We ran HISS on C on Si's site with added F near the interface of SiO2 on the polar faces of 4H-SiC (5.8 Å into the 4H-SiC from interface 1, the Si face, (0001), of 4H-SiC against SiO2) (remark: one site in one model; shallow levels aren't counted; includes a wider rearrangement of the stack) and found that its stable charge state in the p-type limit (E$_F$ at the top of the 4H-SiC valence band) is 3 e and its lowest-formation-energy charge state at the 4H-SiC conduction band minimum is -1 e.